According to PBEsol, Ga7AlP2As6 (R3) (+2.4% biaxial strain parallel to (0001), zero out-of-plane strain) has a ⟨dNN⟩ of 2.417 Å, a d_min(As–first shell) of 2.440 Å and a longest As–X distance (X = first-shell neighbor) of 2.556 Å.
At the PBEsol level, ZrPb2O (Cmmm) (on the lattice of ZrSn2O) shows a ⟨dNN⟩ of 2.517 Å and an average distance from the Pb site to its 7 nearest neighbors of 2.829 Å.
According to r2SCAN, SrBaZr2O6 (P4/mmm) (constrained to the SrPbZr2O6 lattice) has a ⟨dNN⟩ of 2.239 Å and an average distance from the Ba site to its 12 nearest neighbors of 2.963 Å.
According to PBEsol, STO (R3m) (constrained to the BaTiO3 lattice) has a ⟨dNN⟩ of 2.034 Å and an average distance from the Sr site to its 12 nearest neighbors of 2.838 Å.